Computed values

Task: estimate the r2SCAN result for the (0001) surface of Zn5Al7 in P-3m1.
Answer: γ_surf 0.74 J m⁻²

Q: What does r2SCAN give for a (211)-oriented CuAlSnS4 surface in No. 91 (remark: may be polar)?
A: The γ_surf is 0.60 J m⁻².

Task: estimate the r²SCAN+rVV10 result for a (331)-oriented Sc2NiSi surface in No. 225 (without spin polarization).
Answer: γ_surf 1.48 J m⁻²

Task: estimate the r2SCAN result for the (101) surface of Zr3Ge in P42/n.
Answer: γ_surf 1.82 J m⁻²

Task: estimate the r²SCAN+rVV10 result for a (0001)-oriented PbSb2O6-type CaSb2O6 surface in No. 162.
Answer: γ_surf 1.07 J m⁻²

Q: What does r²SCAN+rVV10 give for a (010)-oriented InAsSe3 surface in No. 36?
A: The γ_surf is 0.15 J m⁻².

Task: estimate the r2SCAN result for a (310)-oriented Zr6P2O surface in No. 12.
Answer: γ_surf 1.59 J m⁻²

Task: estimate the r²SCAN+rVV10 result for a (02-21)-oriented Sb2AsTe surface in No. 166.
Answer: γ_surf 0.27 J m⁻²

Q: What does r2SCAN give for the (20-23) surface of Zr2TiN in P63/mmc?
A: The γ_surf is 1.78 J m⁻².

Task: estimate the r2SCAN result for the (100) surface of Sc3Ir4Ga8 in Fm-3m.
Answer: γ_surf 1.57 J m⁻²

Task: estimate the r²SCAN+rVV10 result for a (120)-oriented SbBr3 surface in No. 62.
Answer: γ_surf 0.17 J m⁻²

Q: What does r2SCAN give for a (100)-oriented B4PF9 surface in No. 62?
A: The γ_surf is 0.03 J m⁻².